Computed values

* indium monophosphide (InP) [F4̄3m, No. 216], Al_In substitutional defect at a 30° Shockley partial with In core, Burgers vector 1/6⟨112⟩, line along ⟨110⟩, glide plane (111), core structure: glide set, with its core atoms paired along the line, one defect per 16.7 Å of line: r2SCAN Al nearest-neighbour distance at the dislocation core (q = 0) 2.35 Å, Loewdin partial charge of the aluminum atom at the dislocation core, for overall defect charge 0 0.42 e, distance of the lowest-energy site from the dislocation core centre, charge state 0 4.2 Å, excess Voronoi volume, in the undecorated dislocation core, of the lowest-energy site for defect charge 0 -1.8 %